Computed values

When ScV₂O₄ (scandium vanadium oxide) (I4₁/amd, tetragonal) is calculated with a learned potential, on slabs that it relaxed and DFT didn't, the average surface energy of the equilibrium crystal shape from slabs relaxed with a machine-learned potential rather than DFT is 1.27 J/m2, the area fraction of the dominant facet family in the Wulff shape (MLIP-relaxed slabs, no DFT relaxation) is 62 %, the flatness of the equilibrium crystal shape from slabs relaxed with a machine-learning potential rather than DFT is 1.02, the elongation of the Wulff polyhedron based on surface slabs relaxed by a machine-learned force field instead of DFT is 1 and the sphericity of the equilibrium crystal shape from slabs relaxed with a machine-learning potential rather than DFT is 0.83.